Calculated properties

## hydroxylated monoclinic HfO2(-111), with 2.3 terminal OH and 2.3 bridging OH per nm², Al atom (in C3H7AlO; bonded to O, and to 3 O of the surface) of the adsorbed product of the step O-H* + O-AlMe(OiPr)* → (O)2Al(OiPr)* + CH4 (earlier: AlMe2(OiPr) monomer binds at O-H and loses Me as CH4), coverage 0.76 per nm²
r2SCAN ΔSCF on r2SCAN+rVV10 geometries results
remark: its lab check passed, but had no case like this; its calibration, in a metal, may not carry over; the product may have lower forms
core-level Al 2p3/2 binding energy (from the vacuum level of the adsorbate-free surface, calibrated to one measured line): 78.68 eV

## clean AlN(101̄0), surface Al atom (bonded to 3 N, and to As of the adsorbate; level with the adsorbate-free surface's top heavy atom; one of 2 alike) beside reacted AsH3 (split into AsH2 (on Al) and H (on N)), coverage 1.08 × 10¹⁴ cm⁻²
HSE06 ΔSCF on r2SCAN+rVV10 geometries results
remark: its lab check passed, but had no case like this; its calibration, in a metal, may not carry over; other products may be lower
core-level Al 2p3/2 binding energy (from the vacuum level of the adsorbate-free surface, calibrated to one measured line): 77.66 eV